Computed values

We ran CHGNet 0.3.0 (machine-learned potential) on LaNbO4 (lanthanum niobium oxide) (#88) (+3% [110]/[001] shear strain) and found that its energy relative to the unstrained cell is 0.175 meV/atom and its shear stress is 0.378 GPa.
We ran DFT-PBEsol on AlGaNP (#156) (+1% [0001] uniaxial strain) and found that its energy relative to the unstrained cell is 1.049 meV/atom and its uniaxial stress, positive in tension is 2.274 GPa.
When ZrHf2Se5Te (#8) (under biaxial strain of +1.5% in the (100) plane) is calculated with PBE+D3(BJ), the energy relative to the unstrained cell is 1.992 meV/atom and the mean in-plane stress, positive in tension is 0.902 GPa.
When InGaAl2O6 (indium gallium aluminum oxide) (#8) (under biaxial strain of -1% in the (010) plane) is calculated with SevenNet-0 (machine-learned potential), the energy relative to the unstrained cell is 1.991 meV/atom and the mean in-plane stress, positive in tension is -2.857 GPa.
We ran revPBE+D3(BJ) on ZnSe (zinc selenide) (#129) (under biaxial strain of -3% in the (001) plane) and found that its energy relative to the unstrained cell is 8.190 meV/atom and its mean in-plane stress, positive in tension is -2.284 GPa.
When CaPdF6 (calcium palladium fluoride) (#148) (under biaxial strain of -1% in the (0001) plane) is calculated with MACE-MPA-0 (machine-learned potential), the energy relative to the unstrained cell is 0.310 meV/atom and the mean in-plane stress, positive in tension is -0.308 GPa.
When SrRuO3 (strontium ruthenium oxide) (#140) (+2.4% [100] uniaxial strain) is calculated with SevenNet-0 (machine-learned potential), the energy relative to the unstrained cell is 2.600 meV/atom and the uniaxial stress, positive in tension is 2.786 GPa.
We ran EDIP (force field) on SiC (#156) (under biaxial strain of -2.4% in the (10-10) plane) and found that its energy relative to the unstrained cell is 18.88 meV/atom and its mean in-plane stress, positive in tension is -12.46 GPa.
When a sheet of WMoTe4 (+2.4% biaxial strain in its plane) is calculated with PET-MAD-S 1.6 (machine-learned potential), the energy relative to the unstrained cell is 13.49 meV/atom and the mean in-plane stress, positive in tension is 2.451 N/m.
We ran SevenNet-l3i5 (machine-learned potential) on Sr2MnCoO6 (Fm-3m) (-2.4% uniaxial strain along [110], other dimensions held) and found that its energy relative to the unstrained cell is 4.189 meV/atom and its uniaxial stress, positive in tension is -4.965 GPa.
When Zn2InAl3O8 (zinc indium aluminum oxide) (#8) (under biaxial strain of -4.5% in the (010) plane) is calculated with DFT-PBE, the energy relative to the unstrained cell is 38.95 meV/atom and the mean in-plane stress, positive in tension is -12.49 GPa.
When Mo3Fe3N (Fd-3m) (-3% uniaxial strain along [110]) is calculated with MACE-MPA-0 (machine-learned potential) (remark: not the ground state), the energy relative to the unstrained cell is 9.370 meV/atom and the uniaxial stress, positive in tension is -8.294 GPa.